[ωB97M-V//r²SCAN+rVV10] methyl-terminated amorphous SiO2 with residual OH (2.8 Si-CH3 and 1.4 OH per nm²), a model of SiOCH, reaction O-H* + Ru(EtCp)2 → O-Ru(EtCp)* + EtCpH (Ru(EtCp)2 = bis(ethylcyclopentadienyl)ruthenium) at a full inhibitor layer of (diethylamino)trimethylsilane (bound by SiMe3(NEt2) + H* → SiC3H9* + C4H11N; 0.7 per nm²), 1.45 nm² cell (remark: not checked against measurements; one patch of a glass that a learned potential made; the slab may have a lower form): transition-state energy relative to the separated reactants = 2.01 eV, surface reaction barrier starting from the adsorbed state = 2.88 eV, E_TS(inhibited) − E_TS(uninhibited), each at its best site = 0.56 eV, reaction energy before product desorption, relative to the separated reactants = 1.11 eV, reaction energy including product desorption, relative to the separated reactants = 2.37 eV